First-principles data

When gaseous WO2F2 (name: difluorodioxotungsten) is calculated with ωB97X-D3(BJ), the distance from central W to ligand O is 1.690 Å, the distance from central W to ligand F is 1.854 Å, the bond angle ∠(F–W–F) is 112 °, the F–W–O angle is 109 ° and the bond angle ∠(O–W–O) is 107 °. We ran ωB97X-D3(BJ) on the gas-phase reaction WF6 + Si(OOH)(OSiH3)3 → W(OOSi(OSiH3)3)F5 + HF (second reactant: a molecular model of a hydroperoxide; surface modeled: silica) and found that its W-O distance (new bond, first product) is 1.86 Å, its Mayer bond order between the newly bonded W and O atoms in the first product is 1.17, its Hirshfeld stockholder charge on the first product's tungsten atom is 0.95 e, its H-F bond length in the second product (bond formed by the reaction) is 0.93 Å and its Mayer bond index for the H-F bond formed in the second product is 0.97. When gaseous WO2H2⁻ (doublet, anion of: dihydridodioxotungsten) is calculated with ωB97X-D3(BJ), the distance from central W to ligand O is 1.742 Å, the distance from central W to ligand H is 1.757 Å, the bond angle ∠(H–W–H) is 90 °, the smallest angle subtended at tungsten by its hydrogen and oxygen neighbours is 110 °, the largest angle subtended at W by H and O is 111 ° and the bond angle ∠(O–W–O) is 121 °. We ran ωB97X-D3(BJ) on gaseous WOBr2 (name: dibromooxotungsten) (remark: a ground state's spin is unsure) and found that its W–O distance is 1.671 Å, its distance from central W to ligand Br is 2.412 Å, its bond angle ∠(Br–W–Br) is 123 ° and its Br–W–O angle is 119 °. When the first transition state in the aqueous cleavage of the W-O bond of WO2(OH)-OWO2OH (a cluster model of WO3) by HCl (3 further explicit waters, etchant at 1 mol/L, its parts already together, a path on which the metal first binds the new group; at this point: W-Cl forms) is calculated with B3LYP-D4/C-PCM, the r(W–O_leaving) is 1.866 Å, the imaginary-mode frequency ν_i (magnitude) is 57 cm^-1, the forming W–Cl bond distance is 3.272 Å and the angle between the forming bond and the leaving-group bond is 75 °. When gaseous WO2(NH2)⁻ (singlet, anion of: amidodioxotungsten) is calculated with ωB97X-D3(BJ), the distance from central W to ligand O is 1.738 Å, the W–N distance is 1.982 Å, the N–W–O angle is 121 ° and the bond angle ∠(O–W–O) is 118 °. We ran ωB97X-D3(BJ) on gaseous WOCl4(SMe2)⁺ (doublet, in loosely held pieces, cation of: tetrachloro(dimethyl sulfide)oxotungsten) (remark: DFT may falsely share the charge between the ion's pieces) and found that its W–O distance is 1.659 Å, its minimum interatomic separation between W and Cl is 2.228 Å and its W–S distance is 4.196 Å. When gaseous WO2(NEtMe)2⁻ (doublet, anion of: bis(ethylmethylamido)dioxotungsten) is calculated with ωB97X-D3(BJ), the distance from central W to ligand O is 1.754 Å, the distance from central W to ligand N is 2.031 Å, the bond angle ∠(N–W–N) is 90 °, the smallest angle subtended at tungsten by its nitrogen and oxygen neighbours is 110 °, the largest angle subtended at W by N and O is 114 ° and the bond angle ∠(O–W–O) is 117 °. We ran B3LYP-D4/C-PCM on WO₂(OH)-OWO₂OH dissolved in water (reactant, before attack at the bond written as a dash) and found that its r(W–O_leaving) is 1.892 Å. We ran ωB97X-D3(BJ) on the O-transfer channel of the gas-phase WO₂Cl₂ + CO reaction leading to WOCl₂ + CO₂ and found that its W–O bond distance (reacting bond, first reactant) is 1.69 Å, its MBO(W–O) for the reacting bond in the first reactant is 2.10 and its atomic charge of W in the first reactant from Hirshfeld population analysis is 0.78 e. We ran PBE0-D3(BJ) on gaseous WOCl4(NCMe) (NCMe: acetonitrile) and found that its W-O bond distance, center to ligand is 1.667 Å, its W-Cl bond distance, center to ligand is 2.304 Å, its W-N bond distance, center to ligand is 2.398 Å, its IAO partial charge of the central W atom is 1.54 e and its Bader charge of the central W atom is 2.74 e. When gaseous WO2S⁻ (doublet, anion of: dioxosulfidotungsten) is calculated with ωB97X-D3(BJ), the distance from central W to ligand O is 1.737 Å, the W–S distance is 2.201 Å, the bond angle ∠(O–W–O) is 116 ° and the O–W–S angle is 120 °.